Computed values

Formula	Symmetry	System	Theory	Result
RuCoAl2	Pmm2	neutral Ru vacancy (next to 8 Al), 24-atom cell	HSE06 hybrid DFT	average DOS within approximately ±0.4 eV of the Fermi level 0.257 states/eV per atom
HfRhPtZn	I-4m2, no. 119	-	MS-B86bl	average DOS within approximately ±0.4 eV of the Fermi level 0.284 states/eV per atom
RhPdCuAl	F-43m, no. 216	-	GGA-PBEsol	average DOS within approximately ±0.4 eV of the Fermi level 0.375 states/eV per atom
Cu3Au-type Pt3In	-	Au at the In position (Au_In), site fraction 1/8	r2SCAN+rVV10	average DOS within approximately ±0.4 eV of the Fermi level 0.738 states/eV per atom
V6AlSn	Pm-3, no. 200	In at the Al position (In_Al), site fraction 1/4	GGA-PBEsol	average DOS within approximately ±0.4 eV of the Fermi level 1.378 states/eV per atom
silicon monotelluride	R-3m, no. 166	Ni at the Si position (Ni_Si), site fraction 1/14	HSE06 hybrid DFT	average DOS within approximately ±0.4 eV of the Fermi level 0.236 states/eV per atom
Ti4AuAg	P4/mmm	-	r2SCAN meta-GGA	average DOS within approximately ±0.4 eV of the Fermi level 0.681 states/eV per atom
ScPt2	Fddd, no. 70	Zn at the Pt position (Zn_Pt) (next to 6 Pt and 6 Sc), site fraction 1/16	HSE12	average DOS within approximately ±0.4 eV of the Fermi level 0.183 states/eV per atom
La6Ir2PtNi	R3, no. 146	Cu at the Pt position (Cu_Pt), site fraction 1/4	r2SCAN meta-GGA	average DOS within approximately ±0.4 eV of the Fermi level 0.759 states/eV per atom
K3HfNb2O9	P-3m1, no. 164	neutral Hf antisite on the Nb site (Hf_Nb), periodic cell with 30 atoms	GGA-PBEsol	average DOS within approximately ±0.4 eV of the Fermi level 0.470 states/eV per atom
Cu4GaTe5	Cm	-	r2SCAN meta-GGA	average DOS within approximately ±0.4 eV of the Fermi level 0.517 states/eV per atom
InGa3N3As	Cm, no. 8	P at the N position (P_N) (next to 3 Ga and 1 In), site fraction 1/12	r2SCAN+SOC	average DOS within approximately ±0.4 eV of the Fermi level 0.062 states/eV per atom
Ta6MoW4Co	Imm2, no. 44	-	HSE12	average DOS within approximately ±0.4 eV of the Fermi level 0.441 states/eV per atom; Ta6Mo5Co–Ta6W5Co mixing energy (Immm endmembers as reference) 6.835 meV/atom
Sr2Ru2O7	I41/amd, no. 141	N at the O position (N_O) (next to 4 Sr), site fraction 1/28	GGA-PBEsol	average DOS within approximately ±0.4 eV of the Fermi level 0.690 states/eV per atom; near-EF spin polarization -10.50 %; maximum spin magnetic moment on a single atom 1.292 Bohr magnetons
pentaniobium trisilicide	P63/mcm, no. 193	Hf at the Nb position (Hf_Nb) (8-fold site), doped with 10% hafnium	HSE06 hybrid DFT	average DOS within approximately ±0.4 eV of the Fermi level 0.561 states/eV per atom
Sc4Si3	I-43d, no. 220	C at the Si position (C_Si), site fraction 1/12	TM	average DOS within approximately ±0.4 eV of the Fermi level 0.477 states/eV per atom
Cu2Al3	P-3m1, no. 164	Co at the Cu position (Co_Cu), site fraction 1/12	MGGAC	average DOS within approximately ±0.4 eV of the Fermi level 0.240 states/eV per atom
PdNiIn2	Fm-3m	-	r2SCAN meta-GGA	average DOS within approximately ±0.4 eV of the Fermi level 0.414 states/eV per atom
HfTa4VC4	P2/m, no. 10	-	HISS	average DOS within approximately ±0.4 eV of the Fermi level 0.250 states/eV per atom
Ti4GaGe7	C2	Al substituting for Ge (site 1 of 5), 1 in 28	DFT-LDA	average DOS within approximately ±0.4 eV of the Fermi level 0.319 states/eV per atom
Hf2TiS2Se4	P3m1, no. 156	neutral S antisite on the Se site (S_Se) (site 1 of 4), periodic cell with 36 atoms	rev-vdW-DF2	average DOS within approximately ±0.4 eV of the Fermi level 0.201 states/eV per atom
Mo2GaC MAX phase	P63/mmc	Pt substituting for Mo, 1 in 16	HSE06 hybrid DFT	average DOS within approximately ±0.4 eV of the Fermi level 0.392 states/eV per atom
NbIr7	Fm-3m, no. 225	neutral Nb vacancy (V_Nb), periodic cell with 32 atoms	LDA+SOC	average DOS within approximately ±0.4 eV of the Fermi level 0.851 states/eV per atom
TaWSe3Te	Imm2, no. 44	neutral Se antisite on the Te site (Se_Te), periodic cell with 24 atoms	r2SCAN meta-GGA	average DOS within approximately ±0.4 eV of the Fermi level 0.397 states/eV per atom